Computed values

With LC-ωPBE-D3(BJ)/SMD//B3LYP-D4 with no outer waters, we obtain for the aqueous conversion of [Cu(HS)(H2O)] (linear, singlet) to [Cu(HS)(H2O)2] (T-shaped, singlet) (balanced by liquid water; ligand, in any protonation state: sulfide) (remark: not checked against measurements) a standard free energy change ΔG° at 25 °C of 8.3 kJ/mol.
Calculations on the aqueous conversion of [Mn(C6H5O7)(H2O)4]⁻ (octahedral, sextet, ligand bound by 2 carboxyl O, protonated at alcohol O) to [Mn(C6H5O7)(H2O)3]⁻ (octahedral, sextet, ligand bound by 1 alcohol OH and 2 carboxyl O, protonated at coordinated alcohol O) (balanced by liquid water; ligand, in any protonation state: citrate) with ωB97M-V/SMD//B3LYP-D4 with no outer waters (remark: not checked against measurements) yield a standard free energy change ΔG° at 25 °C of -21.0 kJ/mol.